According to vdW-DF2, SiH3 adsorbed on Ir(111), with a quarter layer of O in fcc hollows (2×2) (coverage 0.98 per nm², intact) (remark: at best metastable, as a reacted form is lower in r2SCAN+rVV10) has a shortest Si_ads–Ir_surf bond distance of 2.46 Å.